First-principles data

r2SCAN-D4//ωB97X-D3(BJ) gives F⁺ fragment ion production via e⁻ + AlFCl → AlCl + F⁺ + 2e⁻ in the gas phase (remark: not checked against measurements) a thermochemical threshold energy at 0 K of 22.43 eV.
B2GP-PLYP-D3(BJ)//ωB97X-D3(BJ) gives the gas-phase dissociative ionization e⁻ + Mo(NtBu)Br → MoBr + NtBu⁺ (rearranged) + 2 e⁻ (remark: not checked against measurements) a thermochemical threshold energy at 0 K of 10.89 eV.
B2GP-PLYP-D3(BJ)//ωB97X-D3(BJ) gives the gas-phase dissociative ionization e⁻ + SiH(OEt) → Si(OEt) + H⁺ + 2 e⁻ (remark: not checked against measurements) a thermochemical threshold energy at 0 K of 16.66 eV.
ωB97M-V//ωB97X-D3(BJ) gives the gas-phase ion-pair formation e⁻ + AlH(OiPr) → AlH⁻ + OiPr⁺ (rearranged) + e⁻ (remark: not checked against measurements) a thermochemical threshold energy at 0 K of 8.82 eV.
PBE0-D3(BJ)//ωB97X-D3(BJ) predicts that the gas-phase electron-impact dissociative ionization e + WOI → WO⁺ + I + 2e (remark: not checked against measurements) has a thermochemical threshold energy at 0 K of 11.10 eV.
PBE0-D3(BJ)//ωB97X-D3(BJ) predicts that dissociative attachment (e + RhI → Rh⁻ + I, gas phase) (remark: not checked against measurements; includes a large, rough spin-orbit shift; an atom's spin-orbit lowering may be too small) has a thermochemical threshold energy at 0 K of 1.75 eV.
r2SCAN-D4//ωB97X-D3(BJ) gives the gas-phase electron-impact dissociative ionization e + GeF<sub>3</sub>(OH) → GeF<sub>2</sub>(OH)⁺ + F + 2e (remark: not checked against measurements) a thermochemical threshold energy at 0 K of 14.54 eV.
ωB97M-V//ωB97X-D3(BJ) predicts that the gas-phase ion-pair formation e⁻ + NbF2Cl2 → NbF2Cl⁺ + Cl⁻ + e⁻ (remark: not checked against measurements) has a thermochemical threshold energy at 0 K of 8.85 eV.
B2GP-PLYP-D3(BJ)//ωB97X-D3(BJ) predicts that the gas-phase dissociative ionization e⁻ + AlCl(AsH3) → Al(AsH3)⁺ + Cl + 2 e⁻ (remark: not checked against measurements) has a thermochemical threshold energy at 0 K of 10.36 eV.
r2SCAN-D4//ωB97X-D3(BJ) predicts that the gas-phase ion-pair formation e⁻ + Ni(CO)3(CNMe) → Ni(CO)3⁺ + CNMe⁻ (as loosely held pieces) + e⁻ (CNMe: methyl isocyanide) (remark: not checked against measurements; the double hybrid and the other functionals disagree) has a thermochemical threshold energy at 0 K of 10.25 eV.
B2GP-PLYP-D3(BJ)//ωB97X-D3(BJ) gives the gas-phase dissociative electron attachment e⁻ + WCl5(SMe) → WCl5⁻ + SMe (remark: not checked against measurements) a thermochemical threshold energy at 0 K of -1.50 eV.
B2GP-PLYP-D3(BJ)//ωB97X-D3(BJ) predicts that the gas-phase dissociative electron attachment e⁻ + TiCl2(NEtMe) → TiCl2 + NEtMe⁻ (remark: not checked against measurements) has a thermochemical threshold energy at 0 K of 2.94 eV.
r2SCAN-D4//ωB97X-D3(BJ) predicts that dissociative electron ionisation of an isolated Ni(PF<sub>3</sub>)<sub>2</sub> molecule into Ni(PF<sub>3</sub>)⁺, neutral PF<sub>3</sub> and 2 outgoing electrons (remark: not checked against measurements) has a thermochemical threshold energy at 0 K of 9.62 eV.
CCSD(T)//ωB97X-D3(BJ) gives the gas-phase electron-impact dissociative ionization e + AsFCl → AsF⁺ + Cl + 2e (remark: not checked against measurements) a thermochemical threshold energy at 0 K of 12.53 eV.
r2SCAN-D4//ωB97X-D3(BJ) gives the gas-phase ion-pair formation e⁻ + YMeCl2 → YMeCl⁺ + Cl⁻ + e⁻ (remark: not checked against measurements) a thermochemical threshold energy at 0 K of 7.86 eV.
CCSD(T)//ωB97X-D3(BJ) gives the gas-phase dissociative ionization e⁻ + SiMe3(O2CH) → SiMe3 + O2CH⁺ (rearranged) + 2 e⁻ (remark: not checked against measurements) a thermochemical threshold energy at 0 K of 12.94 eV.
r2SCAN-D4//ωB97X-D3(BJ) gives the gas-phase ion-pair formation e⁻ + CaMe2 → CaMe⁺ + CH3⁻ + e⁻ (remark: not checked against measurements) a thermochemical threshold energy at 0 K of 7.47 eV.
PBE0-D3(BJ)//ωB97X-D3(BJ) predicts that the gas-phase dissociative electron attachment e⁻ + Si(OtBu) → Si⁻ + OtBu (remark: not checked against measurements) has a thermochemical threshold energy at 0 K of 3.03 eV.
PBE0-D3(BJ)//ωB97X-D3(BJ) predicts that the gas-phase dissociative ionization e⁻ + SbO(OH) → SbO + OH⁺ + 2 e⁻ (remark: not checked against measurements) has a thermochemical threshold energy at 0 K of 16.54 eV.
r2SCAN-D4//ωB97X-D3(BJ) gives the gas-phase ion-pair formation e⁻ + SiMeI → SiMe⁺ + I⁻ + e⁻ (remark: not checked against measurements) a thermochemical threshold energy at 0 K of 7.25 eV.
B2GP-PLYP-D3(BJ)//ωB97X-D3(BJ) gives the gas-phase ion-pair formation e⁻ + SnMe3(NEt2) → SnMe3⁻ + NEt2⁺ (rearranged) + e⁻ (remark: not checked against measurements) a thermochemical threshold energy at 0 K of 6.25 eV.
B2GP-PLYP-D3(BJ)//ωB97X-D3(BJ) predicts that the OH⁻ + TeO(OH) fragmentation channel in DEA to gaseous TeO(OH)<sub>2</sub> (remark: not checked against measurements) has a thermochemical threshold energy at 0 K of 1.40 eV.
CCSD(T)//ωB97X-D3(BJ) gives the gas-phase dissociative ionization e⁻ + GeH3(iPr) → GeH2(iPr)⁺ + H + 2 e⁻ (remark: not checked against measurements) a thermochemical threshold energy at 0 K of 10.72 eV.
r2SCAN-D4//ωB97X-D3(BJ) predicts that the electron-induced dipolar dissociation of gaseous InFCl into Cl⁻ and InF⁺ (remark: not checked against measurements) has a thermochemical threshold energy at 0 K of 8.24 eV.
CCSD(T)//ωB97X-D3(BJ) gives the gas-phase dissociative ionization e⁻ + Hf(NMe2)(OH) → Hf(NMe2) + OH⁺ + 2 e⁻ (remark: not checked against measurements) a thermochemical threshold energy at 0 K of 18.63 eV.
r2SCAN-D4//ωB97X-D3(BJ) predicts that the CF<sub>3</sub>⁺ + CF<sub>2</sub>⁻ channel in the electron-impact ion-pair dissociation of gas-phase C<sub>2</sub>F<sub>5</sub> (parent molecule: pentafluoroethyl radical) (remark: not checked against measurements) has a thermochemical threshold energy at 0 K of 11.25 eV.
PBE0-D3(BJ)//ωB97X-D3(BJ) gives the gas-phase dissociative electron attachment e⁻ + V(OH) → V + OH⁻ (remark: not checked against measurements; a ground state's spin is unsure) a thermochemical threshold energy at 0 K of 3.14 eV.
r2SCAN-D4//ωB97X-D3(BJ) gives the formation of the N⁺/CHCC⁻ ion pair in electron collisions with free HC<sub>3</sub>N molecules (parent molecule: cyanoacetylene) (remark: not checked against measurements; a ground state's spin is unsure) a thermochemical threshold energy at 0 K of 20.86 eV.
B2GP-PLYP-D3(BJ)//ωB97X-D3(BJ) gives the reaction NOI(g) + e⁻ → NI(g) + O⁻(g) (remark: not checked against measurements) a thermochemical threshold energy at 0 K of 4.04 eV.
ωB97M-V//ωB97X-D3(BJ) gives the electron-induced ion-pair dissociation of gaseous IrCl(CO) into CO⁺ and IrCl⁻ (remark: not checked against measurements; a ground state's spin is unsure) a thermochemical threshold energy at 0 K of 14.84 eV.
r2SCAN-D4//ωB97X-D3(BJ) gives the gas-phase dissociative electron attachment e⁻ + RuMeF3 → RuF3⁻ + CH3 (remark: not checked against measurements; a ground state's spin is unsure) a thermochemical threshold energy at 0 K of -0.53 eV.
CCSD(T)//ωB97X-D3(BJ) predicts that the gas-phase ion-pair formation e⁻ + GaH(NMe2) → Ga(NMe2)⁺ + H⁻ + e⁻ (remark: not checked against measurements) has a thermochemical threshold energy at 0 K of 8.11 eV.